Zn3MoN4 [Pmn21] (-2% biaxial strain in the (001) plane) was studied in r²SCAN+SOC, where its E$_{strain}$ equals 9.059 meV atom⁻¹ and its mean in-plane stress σ$_∥$ (positive = tensile) equals -6.108 GPa.